Computed values

AgAu (P4/mmm) was studied in PBEsol, where its bulk modulus equals 147 GPa.
Sn2SiGeO8 (Immm) was studied in MACE-MPA-0 (machine-learned potential), where its bulk modulus equals 204 GPa.
Ti₄Fe₈SnC₃ (Pm3̄m) was studied in r2SCAN, where its bulk modulus equals 242 GPa.
Within PET-OMat-S (machine-learned potential), LaCu₂Pt₃ (Cmmm) is found to have a bulk modulus of 141 GPa.